- clean anatase-TiO2(101) slab, surface Ti atom (bonded to 5 O, and to O of the adsorbate; 0.7 Å below the adsorbate-free surface's top heavy atom) beside the adsorbed product of the step MoO2Cl2 → MoO2Cl* + Cl*, coverage 0.86 per nm²: r2SCAN+rVV10 (remark: the product may have lower forms) Ti-O bond length (min) 1.81 angstrom, maximum Ti–O bond length 2.08 angstrom, distance from surface Ti to the bonded O atom of the adsorbate 2.13 angstrom
- fully oxygen-covered TiN(111), with the O adatoms extending the N sublattice and a third of them carrying H, surface Ti atom (bonded to 3 O, and to O and C of the adsorbate; 0.7 Å above the adsorbate-free surface's top heavy atom) beside intact adsorbed hexafluoroacetylacetone (enol), coverage 1.08 per nm²: r2SCAN+rVV10 (remark: an idealized termination; a bond of the surface opens) Ti-O bond length (min) 1.81 angstrom, maximum Ti–O bond length 2.05 angstrom, distance from surface Ti to the bonded O atom of the adsorbate 1.90 angstrom, distance from surface Ti to the bonded C atom of the adsorbate 2.07 angstrom